Simulation summary

r2SCAN+rVV10 run on substrate-free Hf0.5Zr0.5O2 film 6 cation layers thick, cut parallel to the (001) plane of the monoclinic P21/c crystal, alternately stacked Hf and Zr planes, 1 × (3 O removed, 2 N put in their place) per side per 27 Å² cell (remark: not checked against measurements) finished: effective CN in cation plane 1, counted from the surface of higher vacuum energy = 4.9, effective CN in cation plane 2, counted from the surface of higher vacuum energy = 5.7, effective CN in cation plane 3, counted from the surface of higher vacuum energy = 6.8, effective CN in cation plane 4, counted from the surface of higher vacuum energy = 6.8, effective CN in cation plane 5, counted from the surface of higher vacuum energy = 5.9, effective CN in cation plane 6, counted from the surface of higher vacuum energy = 4.9
r2SCAN+rVV10 run on a free-standing (001) film of 6 cation layers cut from polar orthorhombic (Pca21) HfO2, polar axis c, with 2 × (O added as a peroxide) on each face per 26 Å² cell, faces named by its polarization as cut (remark: not checked against measurements; the film left that phase as it relaxed, and what it became depends on the search) finished: ECoN in cation layer 1 (numbered from the positive face of the polarization) = 6.6, ECoN in cation layer 2 (numbered from the positive face of the polarization) = 6.5, ECoN in cation layer 3 (numbered from the positive face of the polarization) = 6.6, ECoN in cation layer 4 (numbered from the positive face of the polarization) = 6.6, ECoN in cation layer 5 (numbered from the positive face of the polarization) = 6.5, ECoN in cation layer 6 (numbered from the positive face of the polarization) = 6.6
r2SCAN+rVV10 run on a free-standing (010) film of 6 cation layers cut from antipolar orthorhombic (Pbca) ZrO2, indexed on a 10.1 × 5.3 × 5.1 Å cell, in-plane lattice relaxed, with areas as cut, bare (remark: not checked against measurements) finished: effective coordination number (ECoN) of cation layer 1, counted from the surface (average of the two surfaces) = 5.1, effective coordination number (ECoN) of cation layer 2, counted from the surface (average of the two surfaces) = 6.7, effective coordination number (ECoN) of cation layer 3, counted from the surface (average of the two surfaces) = 6.8
r2SCAN+rVV10 run on isolated Al2O3(100) slab of 6 cation layers built from the θ phase (C2/m), 11.8 × 2.9 × 5.6 Å cell setting, 2×1 lateral supercell, uptake of 2 HF per 33 Å² of each surface (remark: not checked against measurements) finished: effective coordination number (ECoN) of cation layer 1, counted from the surface (average of the two surfaces) = 4.6, effective coordination number (ECoN) of cation layer 2, counted from the surface (average of the two surfaces) = 4.9, effective coordination number (ECoN) of cation layer 3, counted from the surface (average of the two surfaces) = 4.9
r2SCAN+rVV10 run on substrate-free film of 6 cation layers cut parallel to (10-10) from a wurtzite-type AlN crystal (P63mc), unpassivated (remark: not checked against measurements) finished: effective coordination number (ECoN) of cation layer 1, counted from the surface (average of the two surfaces) = 3.4, effective coordination number (ECoN) of cation layer 2, counted from the surface (average of the two surfaces) = 4.0, effective coordination number (ECoN) of cation layer 3, counted from the surface (average of the two surfaces) = 4.0